Li2RhGa in F-43m, (110) surface, 4.2 Å film by DFT (PBE) → density of electronic states g(E) within roughly 0.2 eV on either side of the Fermi level 0.448 states/eV per atom
Cd₂SSe in R3m, (11-20) face, 6.3 Å film by PET-OMat-S (machine-learned potential) → surface energy σ 0.32 J m⁻²
MoSe₂Te₂W in P-6m2, neutral Se vacancy defect, 24-atom cell, from the pure elements by DFT-LDA (remark: doubtful: it includes the strain energy of another functional's geometry) → ΔEf 3.86 eV
Al₅As₆Ga in Pmm2, Sn at the As position (site 2 of 4), 1 in 12 by DFT (PBEsol) → lattice parameter a 4.011 Å, lattice constant b 12.08 Å, cell length c 5.794 Å, average distance from the dopant site to its 4 nearest neighbors 2.607 Å, relative change in volume per atom 2.242 %
gamma-FeLiO₂ in I4₁/amd, (001) face, 4.2 Å film by DFT (PBE) (remark: not the ground state) → surface energy σ 0.52 J m⁻²
Ti2CO in R-3m, neutral Ti vacancy, 28-atom cell, from the pure elements by DFT (PBEsol) → ΔEf 3.44 eV
Cl₂KNa in P4/mmm, neutral Cl vacancy defect (next to 4 K and 2 Na), 32-atom cell by r2SCAN meta-GGA → mean radial shift ⟨Δr⟩ of the defect's first neighbours (negative if inward) 0.001 Å, maximum displacement of a host atom from its unrelaxed position 0.160 Å
Si4Ge3C in P-43m, neutral C interstitial, 32-atom cell by PW91 → density of electronic states g(E) within roughly 0.4 eV on either side of the Fermi level 0.208 states/eV per atom
GaSSbSe₂, 2D slab by PBE+D3(BJ) (remark: doubtful) → VBM depth below vacuum 5.46 eV
Co₆Ge₃Ni₂Si in Pm by MACE-MPA-0 (machine-learned potential) → transverse wave speed cT in a polycrystalline solid 2.992 km/s, θD from the mean sound velocity 443.7 K
HfO₄Sn in Cmmm by HSE06 hybrid DFT → computed smallest valence-to-conduction band gap at the same k-point 3.829 eV
2H-MoS2 in P63/mmc, Bi substituting for S, 1 in 16 by r2SCAN meta-GGA → net spin magnetic moment per cell 0.989 μB, maximum atom-resolved spin moment 0.164 μB